First-principles data

formula, method, remark, result
Cd_BV_N in an unsupported honeycomb BN monolayer (h-BN), rev-vdW-DF2, "depends on the cell's size; a lower bound, as the guest's own compounds aren't counted; not checked against measurements", "neutral-state formation energy at B-rich chemical potentials, with hexagonal close-packed cadmium as the Cd source 6.51 eV; neutral-state formation energy at N-rich chemical potentials, with hexagonal close-packed cadmium as the Cd source 6.51 eV"
Ni substituting for Pt next to a Se vacancy in free-standing monolayer 1T-PtSe2, HSE06, depends on the cell's size; a hybrid suits the metal reservoir poorly; not checked against measurements, "formation energy when neutral (from fcc Ni, fcc Pt and solid Se) 2.40 eV"
(CF)_S in free-standing monolayer 2H-WS2, rev-vdW-DF2, not checked against measurements, "formation energy when neutral (from graphite, F2 gas and α-S) 0.60 eV"
substitutional defect Pb_Se in an unsupported 2H-MoSe2 sheet one monolayer thick, rev-vdW-DF2, "a lower bound, as the guest's own compounds aren't counted; not checked against measurements", "formation energy of the neutral defect under Mo-rich conditions, with μ_Pb referenced to fcc Pb 1.61 eV; formation energy of the neutral defect under Se-rich conditions, with μ_Pb referenced to fcc Pb 2.54 eV"
free-standing 2H-MoTe2 monolayer with an adsorbed Br atom, rev-vdW-DF2, not checked against measurements, uncharged defect formation energy with solid bromine as the reservoir 0.31 eV
Ti adatom on freestanding monolayer 2H-MoS2 under 2% biaxial tensile strain, HSE06, not checked against measurements, q = 0 formation energy w.r.t. hcp Ti 1.60 eV